Calculated properties

Calculations on CuAu4ZnAl2 [R-3m] with DFT (r2SCAN) yield an interband ε2 (0.5 eV) of 13, an interband ε2 (0.75 eV) of 20, an interband ε2 (1 eV) of 11, an interband ε2 (1.25 eV) of 8.8, an interband ε2 (1.5 eV) of 11 and an interband ε2 (2 eV) of 19.

With hybrid DFT (HSE06), we obtain for Rb2Nd2US6 [C2/m] (remark: 4f levels left out) a theoretical least direct gap of 2.67 eV.

With DFT (r2SCAN), we obtain for Ta5V [Cmcm] a states at the Fermi level of 0.49 per eV per atom.

With DFT (r2SCAN), we obtain for NaTl2F7 [R-3m] a hole mass (in the ab plane) of 5.8 m_e and a hole mass (along c) of 9.6 m_e.

Calculations on La4Mg3Pd [P4/mmm] with DFT (r2SCAN) yield a wavelength (dip in reflectance) of 520 nm and a reflectance (dip in reflectance) of 51 %.

Calculations on AuIBr [P-1] with r2SCAN+rVV10 yield a width of hyperbolic range of 0.65 eV and a mean interband ε2 from 800 to 2500 nm of 6.2.

With DFT (r2SCAN), we obtain for CeSm2YN4 [P2/m] a net moment without the 4f moments of Sm of 0.47 μB per formula unit, a magnetisation without the 4f moments of Sm of 0.043 T and a spin polarisation at Fermi level percent without the 4f moments of Sm of 70.

Calculations on Ba2Sr3Al6 [P-6m2] with DFT (r2SCAN) yield a mean Bader charge (Ba) of 1.03 e, a mean Bader charge (Sr) of 1.24 e and a mean Bader charge (Al) of -0.96 e.

With r2SCAN+U, we obtain for K2Ni2TeO6 [C2/m] a mean electron effective mass of 0.52 electron masses.

Calculations on RbAuNpSe3 [Cmcm] with r2SCAN+rVV10 yield a mean Bader basin volume (Rb) of 27.1 Å³, a mean Bader basin volume (Au) of 23.7 Å³, a mean Bader basin volume (Np) of 19.9 Å³ and a mean Bader basin volume (Se) of 32.1 Å³.

With DFT (r2SCAN), we obtain for Sc5Ir6Sn [Immm] a states at the Fermi level of 0.32 per eV per atom.

With DFT (r2SCAN), we obtain for Zr2Pd3Au [P4mm] a shear modulus of 62.0 GPa, a Young's modulus of 165 GPa, a Poisson ratio of 0.33, a density of 11 g/cm³, a hydrostatic bulk modulus of 164 GPa and a universal anisotropy index of 0.72.